Simulation summary

Q: What does HSE give for the (100) tetragonal Mn2Ga5 surface in P4/mbm (4.3 Å film)?
A: The density of states within about 0.2 eV of the Fermi energy is 0.373 states/eV per atom and the largest local spin magnetic moment μ_spin is 4.157 μB.

Q: What does rev-vdW-DF2 give for bcc W?
A: The density of states within about 0.4 eV of the Fermi energy is 0.465 states/eV per atom.

Q: What does r²SCAN give for a substitutional Zr impurity at the Sc site in cubic ScPdNi4 in F-43m (1 in 4)?
A: The density of states within about 0.4 eV of the Fermi energy is 1.127 states/eV per atom.

Q: What does PET-OMat-S (machine-learned potential) give for orthorhombic FeCoPt4Ni6 in Immm?
A: The formation energy from the elements is -0.11 eV/atom.